{"formula": "PtAg", "sg": "P-6m2", "xc": "DFT-PBEsol", "bulk elastic modulus [GPa]": 198}
{"formula": "Au2CuIn", "sg": "I4/mmm", "xc": "PET-OMat-S (machine-learned potential)", "bulk elastic modulus [GPa]": 105}
{"formula": "orthorhombic platinum silicide", "xc": "DFT-PBEsol", "bulk elastic modulus [GPa]": 197}
{"formula": "CuGeAsSe", "sg": "R3m", "xc": "DFT-PBEsol", "bulk elastic modulus [GPa]": 72}
{"formula": "LaHf2Hg3In6", "sg": "C2/m", "xc": "MACE-MPA-0 (machine-learned potential)", "bulk elastic modulus [GPa]": 60}
{"formula": "Mg3Ir2RhGa3", "sg": "P-62m", "xc": "DFT-PBEsol", "bulk elastic modulus [GPa]": 134}
{"formula": "Ca2LaRuO6", "sg": "P-1", "xc": "SevenNet-l3i5+D3(BJ) (machine-learned potential)", "remark": "not the ground state; doubtful", "bulk elastic modulus [GPa]": 132}
{"formula": "PbHgSn2Se4", "sg": "Pmmm", "xc": "DFT-PBEsol", "bulk elastic modulus [GPa]": 58}
{"formula": "ScMnCo4", "sg": "F-43m", "xc": "SevenNet-0 (machine-learned potential)", "bulk elastic modulus [GPa]": 151}
{"formula": "CoPt2Cu3", "sg": "Cmcm", "xc": "DFT-PBEsol", "bulk elastic modulus [GPa]": 209}
{"formula": "SrPtBi2", "sg": "Cmmm", "xc": "DFT-PBEsol", "bulk elastic modulus [GPa]": 53}
{"formula": "Cd4S3O", "sg": "P-43m", "xc": "PET-OMat-S (machine-learned potential)", "bulk elastic modulus [GPa]": 60}
{"formula": "La3NAs2", "sg": "Immm", "xc": "DFT-PBEsol", "bulk elastic modulus [GPa]": 81}
{"formula": "V6Mo", "sg": "R-3", "xc": "DFT-PBEsol", "bulk elastic modulus [GPa]": 210}
{"formula": "Ag2Sb", "sg": "C2/c", "xc": "DFT-r2SCAN", "bulk elastic modulus [GPa]": 74}
{"formula": "Cs2TeCl4I2", "sg": "I4/m", "xc": "SevenNet-0+D3(BJ) (machine-learned potential)", "remark": "doubtful: it relaxed to a cell whose proportions differ from the given one's by over 8%", "bulk elastic modulus [GPa]": 11}